Simulation summary

1. Ba3Ti2SnO9 (barium titanium tin oxide) in #65, uniaxial strain ∥ [100]: -2.4%: DFT (PBE) (remark: doubtful) harmonic average of the effective mass of holes over crystal directions 1.198 m₀
2. Ba3SrTa2O9 in P63/mmc: optB88-vdW harmonic average of the effective mass of holes over crystal directions 2.388 m₀
3. ordered W0.5Mo0.5S1.5Se0.5 in #156: GFN1-xTB (tight binding) harmonic average of the effective mass of holes over crystal directions 0.711 m₀
4. ordered In0.5Al0.5N in #156, uniaxial strain ∥ [0001]: +1.5%: PBE+D3(BJ) harmonic average of the effective mass of holes over crystal directions 0.364 m₀, elastic strain energy 2.218 meV per atom, stress along the uniaxial loading direction (positive for tension) 3.943 GPa
5. B5N2Sb2As in #5: DFT (PBEsol) harmonic average of the effective mass of holes over crystal directions 0.756 m₀
6. AlB2N3 in C2/m: r2SCAN+rVV10 (remark: doubtful) harmonic average of the effective mass of holes over crystal directions 1.025 m₀
7. ordered PbZr0.5Ti0.5O3 in #123: rSCAN harmonic average of the effective mass of holes over crystal directions 0.489 m₀
8. In2GaAlSe6, sheet, +6% biaxial strain in its plane: DFT (PBEsol) harmonic average of the effective mass of holes over crystal directions 0.606 m₀, elastic strain energy 29.74 meV per atom, average in-plane stress σ_2D (+ tensile, − compressive) 1.638 N/m